Computed values

tetragonal AlIn2N2 [P-4]; r2SCAN; volume: 15.4 Å^3/atom
monoclinic Ga2O7SiSr2 [P21]; r2SCAN; modulus of rigidity: 48 GPa; Young's modulus of elasticity: 124 GPa
trigonal Hf2O6Pd [P-31c]; r2SCAN; net magnetic moment μ: 0.00 μ_B/atom
tetragonal BiSSb [P4/nmm]; r²SCAN+rVV10; E_f: -0.06 eV atom⁻¹
Ni2InGaO5 [Cmcm]; r²SCAN+U; net magnetic moment μ: 0.00 μ_B/atom
NaSr2AsI2 [P-3m1]; r2SCAN; volume: 35.4 Å^3/atom
hexagonal FeNZr2 [P63/mmc]; PBEsol; volume: 14.3 Å^3/atom
Co4NiGa5 [P4/m], (100) surface; r2SCAN; WF: 4.46 eV
monoclinic MgO6PdV2 [C2/m]; r²SCAN+U; volume: 11.8 Å^3/atom
monoclinic F6KNaTi [P21/c]; r2SCAN; calculated E_gap: 5.54 eV
monoclinic GaMoO6Y [P21/c]; r2SCAN; calculated direct gap E_g^dir: 3.53 eV
monoclinic InMg3Sr [C2/m]; r2SCAN; E_f: -0.20 eV atom⁻¹
triclinic Bi4Co2O9 [P1]; r2SCAN; compression modulus: 64 GPa
trigonal Ti2V (11-20) surface [P-3m1]; r²SCAN+D4; γ_surf: 2.13 J m-2
rhombohedral LaN5Zr3 [R3m]; r2SCAN; net magnetic moment μ: 0.00 μ_B/atom
Ag3Cu4O8 [P-1]; r2SCAN; net magnetic moment μ: 0.00 μ_B/atom